Simulation summary

Within DFT-r2SCAN, GaSb (space group #216) (under a constant hydrostatic tension of 2 GPa, in tension along [100], other stresses relaxed, stress and strain counted from the hydrostatic state) is found to have a lateral strain normal to both the tensile axis and [010] at 15% elongation of -2.6 %, a lateral strain normal to both the tensile axis and [010] at 17.5% elongation of -2.8 %, a lateral strain normal to both the tensile axis and [010] at 20% elongation of -3.0 %, a lateral strain normal to both the tensile axis and [010] at 22.5% elongation of -3.3 %, a lateral strain normal to both the tensile axis and [010] at 25% elongation of -3.6 % and a lateral strain normal to both the tensile axis and [010] at 27.5% elongation of -3.9 %.
Within DFT-HSE06, a substitutional Au impurity at the Ti site in tetragonal perovskite BaTiO3 (remark: the perfect host is probably unstable at 0 K) is found to have a shortest Au–O bond length, q = -3 of 2.23 Å and a displacement of Au from the lattice site in charge state -3 of 0.10 Å.
Within HSE06 at r2SCAN's lattice, a pair made of a substitutional As impurity at the N site and a substitutional Be impurity at the Ga site in wurtzite GaN (space group #186) (charge +1, Cs symmetry, local vibrational mode: the highest of 7) (remark: the structure may be metastable in r2SCAN; the structure changed as it relaxed; may lie within the host's longitudinal optical band) is found to have a harmonic vibrational frequency of 790 1/cm.
A pair made of a substitutional As impurity at the Si site and a substitutional Hf impurity at the Si site in α-quartz SiO2 (charge 0, spin 1/2, about C1 symmetry, nucleus: O with 1 Si at 1.62 Å and 1 As at 1.79 Å, 1.79 Å from the atom with the most spin) was studied in DFT-HSE06 (remark: this charge is never the stable one), where its ¹⁷O principal hyperfine coupling constant (smallest in magnitude) equals -103 MHz, its ¹⁷O A-tensor eigenvalue of intermediate magnitude equals -104 MHz, its oxygen-17 hyperfine interaction tensor eigenvalue farthest from zero equals -198 MHz and its core-polarisation term of the isotropic ¹⁷O HFCC equals 24.2 MHz.
the reactant complex of the gas-phase abstraction Rh(EtCp)(cod) + OH → Rh(cyclo[CH2CH2CHCHCH2CHCHCH])(EtCp) + H2O (doublet; cod: 1,5-cyclooctadiene) was studied in ωB97M-V//ωB97X-D3(BJ) (remark: not checked against measurements), where its ΔH(298 K) relative to separated reactants equals -71.2 kJ mol⁻¹.
Within DFT-r2SCAN, a pair made of a substitutional Mg impurity at the Si site and Si on the N site in β-Si3N4 (on the N site with 3 Si neighbours at a mean 1.74 Å, net spin 1 μB at charge +2 and 0 μB at charge +1, in a metastable form at charge +1) (remark: it has rearranged away from the named sites; a lower electronic state was found; other motions may carry the capture; such barriers missed their lab check, and real ones can be far lower) is found to have a Marcus barrier for electron capture in charge state +2 of 0.59 eV.
Within B2GP-PLYP-D3(BJ)//ωB97X-D3(BJ), gaseous CrCp(CO)2(NO) (name: dicarbonyl(cyclopentadienyl)(nitrosyl)chromium) (remark: not checked against measurements; the double hybrid and the other functionals disagree) is found to have an ionization energy without geometry relaxation of 9.68 eV, an IE_ad of 9.50 eV and an AEA of -1.13 eV.
Within r2SCAN on HSE06 geometries, a pair made of As on the Ga site and a Ga monovacancy in zinc-blende GaAs (charge 0, spin 1/2, about C1 symmetry, nucleus: Ga with 4 As at 2.43 to 2.52 Å, 2.43 Å from the atom with the most spin) (remark: probably depends on the cell's size; the isotropic part lacks core polarization; in a test radical the isotropic part was over 25% off the all-electron value) is found to have a gallium-69 contact hyperfine constant of -35.7 MHz and an axial hyperfine coupling constant b of ⁶⁹Ga (with A∥ = a + 2b) of 4.40 MHz.
the reaction SiCl3OH* → SiCl3* + OH* on Mo/Si-terminated tetragonal MoSi2(110) was studied in optB88-vdW//rev-vdW-DF2 (remark: not checked against measurements), where its energy of reaction with all species adsorbed separately equals 0.22 eV.
A pair made of a substitutional Hf impurity at the Al site and a substitutional Si impurity at the Al site in theta-Al2O3 (charge -1, spin 1/2, on the Al site with 4 O at a mean 1.77 Å and the Al site with 6 O at a mean 1.93 Å, about Cs symmetry, nucleus: O with 4 Al at 1.81 to 1.99 Å, 4.21 Å from the atom with the most spin, mean of 2 alike) was studied in PBEsol on HSE06 geometries, where its ¹⁷O hyperfine coupling (Axx + Ayy + Azz)/3 equals -23.9 MHz, its anisotropic part b of the ¹⁷O hyperfine interaction (A∥ = a_iso + 2b) equals -1.81 MHz, its ¹⁷O quadrupole coupling constant equals -0.85 MHz and its atomic spin population (Voronoi partitioning) equals 0.020 electrons.
a free-standing (001) slab of monoclinic (P21/c) ZrO2 with 6 cation layers (2×1 cell, bare, doped with 2 Sc for Zr and 1 O vacancy per 54 Å² cell, dopants in the second cation layer) was studied in LDA on r2SCAN+rVV10 geometries (remark: the same calculation in r2SCAN+rVV10 missed its lab check; includes a move of the O vacancy to the surface; the doped film is only metastable with the dopants in the middle; includes a rearrangement of a face with the dopants in the middle), where its segregation energy from the film center, negative if favorable equals -0.316 eV per Sc.
the reaction NiCp2* + O* → Ni(Cp)* + cyclo[CH(O)CHCHCHCH]* on Ni(111) was studied in harmonic transition-state theory on RPBE//rev-vdW-DF2 (remark: the program warned about an electronic state; the path may rise further; a lower path, on which other bonds change too, may exist; only an estimate, as no saddle converged), where its log10 of the forward rate constant in s⁻¹ at 200 °C, per site at unit coverages equals 9.1, its log10 of the forward rate constant in s⁻¹ at 300 °C, per site at unit coverages equals 9.7, its log10 of the forward rate constant in s⁻¹ at 400 °C, per site at unit coverages equals 10.1 and its common logarithm of the rate constant of the back reaction in s⁻¹ per site, at 300 °C and unit coverages equals 7.2.
A substitutional Ru impurity at the Al site in Al4Sb3As (space group #215) (an ordered alloy) was studied in r2SCAN+rVV10 (remark: the spin is unsure), where its number of unpaired electrons per defect of charge +1 equals 0.0, its number of unpaired electrons per defect of charge 0 equals 1 and its μ_Ru in the PAW sphere at defect charge state q = 0 equals 0.60 μ_B.
*CH3CH2OH → *CH2CH2OH + *H on Ru(0001) predosed with oxygen to 9.8 atoms nm⁻² (1.02 nm² cell) was studied in harmonic transition-state theory on optB88-vdW//rev-vdW-DF2 (remark: the same calculation in rev-vdW-DF2 missed its lab check on clean surfaces' barriers; any barrier to entering the layer is left out), where its log10 of the probability of reaction per impinging gas molecule at 300 °C, provided the layer does not block it equals -3.1.
A surface O atom (bonded to H and 2 La, and to Al of the adsorbate; donating an H bond to O; 0.1 Å above the adsorbate-free surface's top heavy atom) beside the adsorbed product of the step O-AlMe2* + H2O → O-AlMe(OH)* + CH4 (earlier: AlMe3 monomer binds at O-H and loses Me as CH4) on hydroxylated hexagonal La2O3(0001) (10.0 OH/nm²) (coverage 0.83 per nm²) was studied in r2SCAN on r2SCAN+rVV10 geometries (remark: one of several forms of this termination; the surface is metastable, as it has a lower form; the product may have lower forms; a little less sure, as it converged slowly), where its Bader charge on O in the core-hole state, including the charge of the hole equals -0.89 e.
A Ga atom (bonded to 4 O; 3.77 Å from the defect) at an O vacancy holding one H (charge -1; as H on metal; the missing O was bonded to 2 Ga and 1 Zn; nearest metals Ga at 1.2 Å, Ga at 1.7 Å, Zn at 2.7 Å, Ga at 3.5 Å and Zn at 3.6 Å) in amorphous Ga-Zn-O with Ga:Zn = 1:1 was studied in DFT-r2SCAN (remark: not checked against measurements; a learned potential made the glass; metals trap two of the electrons; without the cell's charged background, about 0.2 eV higher per unit of positive charge; with the core hole its sign may differ), where its initial-state Ga 1s core-level binding energy shift relative to the Ga average in the defect-free film equals -0.30 eV and its Ga 1s BE shift (initial state only, same atom, defective minus pristine) equals -0.04 eV.